Computed values

Na2PbSnF6 (R3) / r2SCAN meta-GGA / calculated band-gap energy 4.17 eV
Na₂CuAuH₆ (No. 139) / r2SCAN meta-GGA / mean atomic volume 10.1 Å³ per atom
bismuth oxysulfide (Bi₂O₂S) (No. 58) / r2SCAN, of the electrons alone, at long wavelengths / refr. index 3.064 / refractive index anisotropy (Δn) 0.284
Ca3Pt2AuAs3 (P-6m2) / GGA-PBEsol / net spin moment 0.00 μB per atom
LiSb₂ (No. 127) / r2SCAN meta-GGA / lowest plasma energy ħω_p over all polarisations 5.49 eV / planar-surface αs 23 % / plasmonic FOM (−Re ε/Im ε) at 300 nm 0.56 / reflectance (300 nm) 52 % / daylight transmittance at a film thickness of 10 nm 26 % / reflectance contrast between polarisations at 300 nm 7 points
orthorhombic calcium bromide / r2SCAN meta-GGA / volumetric mass density 3.35 g cm⁻³ / decomposition energy (negative if stable) 7 meV atom⁻¹ / cohesive energy (E_coh) 3.89 eV/atom; vs experiment: density 3.35 g/cm³ (298 K), cohesive energy 3.76 eV per atom (heats of formation)
Pb(SCN)Cl (No. 2) / r2SCAN meta-GGA / net spin moment 0.00 μB per atom
ammonia gallane (Ga(NH₃)H₃) (No. 31) / HSE06+D3 / calculated smallest direct gap 6.35 eV / volumetric mass density 1.72 g cm⁻³ / decomposition energy (negative if stable) 31 meV atom⁻¹
AgRhF4 (P2/m) / r2SCAN meta-GGA / net spin moment 0.00 μB per atom
C15b Laves phase CaMgNi₄ / r2SCAN, from the optical spectrum / Drude plasma frequency 3.36 eV
LiSrInN₂ (No. 10) / r2SCAN meta-GGA / electron effective mass in the lightest direction 0.15 m_e / electron effective mass in the heaviest direction 0.24 m_e / m*_DOS,e 0.17 m_e / splitting between the lowest and next conduction bands at the conduction band minimum 1.92 eV / smallest splitting between the lowest and next conduction bands near the conduction band minimum 1.84 eV / effective hole mass mh* along the direction of smallest mass 0.34 m_e
ThB2C (Pmma) / r2SCAN, harmonic / softest optical mode frequency at the Γ point (r2SCAN, negative for an unstable mode) 104 1/cm / maximum Γ-point phonon frequency ω_max (r²SCAN, no non-analytic term correction) 1285 1/cm / lowest r2SCAN vibrational frequency among modes that double the unit cell (negative for an imaginary mode) 84 1/cm / phonon ω_min (r2SCAN, negative if imaginary, else 0) 0 1/cm / maximum phonon frequency (r2SCAN) 1285 1/cm / r²SCAN mean phonon frequency 471 1/cm